Compound; Symmetry; Functional; Result
cubic CaAg4In intermetallic; F-43m; r2SCAN; "mean Bader basin volume (Ca) 14.1 Å³; mean Bader basin volume (Ag) 20.6 Å³; mean Bader basin volume (In) 26.0 Å³"
tetragonal molybdenum fluoride (MoF4); P42/mnm; r²SCAN+U+rVV10; "mean field temperature 132 K; Curie Weiss temperature -135 K; magnon bandwidth 34 meV; fastest magnon speed 20 km/s; slowest magnon speed 0.83 km/s"
triclinic Sr2B2S5; P1; r²SCAN+rVV10; "hole mass (at 3° from [011]) 0.52 m_e; hole mass (at 20° from [110]) 2.0 m_e; hole mass (at 28° from the normal to the bc plane) 4.8 m_e"
CsP5; Pmc21; r²SCAN+rVV10; "elastic constant (C11) 119 GPa; elastic constant (C12) 8.5 GPa; elastic constant (C13) 3.2 GPa; elastic constant (C22) 39.6 GPa; elastic constant (C23) 12.2 GPa; elastic constant (C33) 41.3 GPa"
orthorhombic Ca3Cu2Au9 intermetallic; Immm; r2SCAN; "interband ε2 (3 eV) 7.5; interband ε2 (5 eV) 4.9"
trigonal strontium nickel copper phosphide (Sr3Ni2Cu2P4); P-3m1; r2SCAN; "wavelength (dip in reflectance) 480 nm; reflectance (dip in reflectance) 26 %"
Ba3(SH)4S; P-3m1; r²SCAN+SOC; "valence spin splitting 0.00 meV; valence spin splitting coefficient α 0.00 eV Å; conduction spin splitting 0.00 meV; conduction spin splitting coefficient α 0.00 eV Å"
trigonal RaHfTeO6; P-31c; r²SCAN shifted to the HSE06 gap; "refractive index at long wavelengths 1.81; electronic permittivity 3.28; refractive index at 589 nm 1.84; birefringence at long wavelengths 0.054; birefringence at 589 nm 0.059; Abbe number 44"